Calculated properties

Mo(NH2)I2/β-Mo2N(001) (mixed Mo/N termination)
functional: rev-vdW-DF2
remark: the program warned about an electronic state
shortest Mo–N bond length between adsorbate and surface: 2.10 Å
shortest bond between an Mo atom of the adsorbate and an Mo atom of the surface: 2.24 Å
shortest I–Mo bond length between adsorbate and surface: 2.91 Å
shortest N–Mo bond length between adsorbate and surface: 2.15 Å
maximum Mo-I bond length within the adsorbate: 3.00 Å
d(Mo–N) in the adsorbate: 2.16 Å

amorphous Si2N2O surface (NH2: 1.7 nm⁻², OH: 3.4 nm⁻², NH: 3.4 nm⁻²) with adsorbed MoF6, coverage 0.85 per nm², intact
functional: r²SCAN+rVV10
remark: one small patch, and a learned potential made the glass; the surface is metastable, as it has a lower form
shortest bond from adsorbate Mo to surface N: 2.25 Å
closest H···F hydrogen-bonding contact, surface O-H as donor: 1.86 Å
largest change in Mo–F bond distance upon adsorption: 0.078 Å

MoCl5/β-Si3N4(0001) with 6.0 NH2 and 6.0 NH per nm², coverage 0.67 per nm², intact
functional: r²SCAN+rVV10
remark: the gap nearly closes, so it's sensitive to the cell and method
shortest bond from adsorbate Mo to surface N: 2.35 Å
closest H···Cl hydrogen-bonding contact, surface N-H as donor: 2.37 Å
largest change in Mo–Cl bond distance upon adsorption: 0.145 Å

MoO2Cl2 on a GaN(0001) slab with NH2 on three out of four top Ga atoms and NH3 on the others, coverage 0.95 per nm², intact
functional: r²SCAN+rVV10
remark: the slab has an unscreened polarization field
shortest bond from adsorbate Mo to surface N: 2.34 Å
closest H···O hydrogen-bonding contact, surface N-H as donor: 1.94 Å
largest change in Mo–Cl bond distance upon adsorption: 0.109 Å
largest change in Mo–O bond distance upon adsorption: 0.019 Å